DFT results

LaVO4 (I41/a, tetragonal), (0 0 1) facet, 8.9 Å thick | DFT (r2SCAN) | calculated smallest direct gap: 3.316 eV
CuSe2, (10-10) slab, ~10 Å thick, outermost Se replaced by Te | DFT-LDA | near-Fermi-level density of states (DOS, window half-width ≈ 0.2 eV): 0.503 states/eV per atom
Ti2TaMo3 (P3m1, trigonal), (11-20) facet, 4.5 Å thick | hybrid DFT (HSE06) | calculated bandgap: 0.00 eV
Ca3V2O8 (C2/m, monoclinic), calcium-site potassium (site 1 of 2), with 16.7% potassium | mBEEF | net magnetic moment of the simulation cell (spin only): 1 μB | maximum spin magnetic moment on a single atom: 0.181 μB
ordered In0.875Ga0.125As0.5Sb0.5 (Pm, monoclinic), arsenic-site tellurium (site 4 of 4), on 1 of 8 sublattice sites | DFT (r2SCAN) | lattice parameter along the a axis: 7.730 Å | b-axis lattice constant: 4.510 Å | cell parameter along the c axis: 14.78 Å | average distance from the dopant site to its 4 nearest neighbors: 2.913 Å | relative change in volume per atom: 2.203 %
Mg3ScZr2 (C2/m, monoclinic) | MS-B86bl | near-Fermi-level density of states (DOS, window half-width ≈ 0.4 eV): 0.894 states/eV per atom
Ti4Ni7AgAl4 (P-43m) | DFT (r2SCAN) | E_f: -0.54 eV atom⁻¹
Sr3RuO6 (R-3, rhombohedral), neutral vacancy on the oxygen sublattice (site 2 of 2), simulation box of 40 atoms | DFT (r2SCAN) | near-Fermi-level density of states (DOS, window half-width ≈ 0.4 eV): 0.332 states/eV per atom | spin polarization near the Fermi level: 98.05 % | net magnetic moment of the simulation cell (spin only): 10 μB | maximum spin magnetic moment on a single atom: 1.533 μB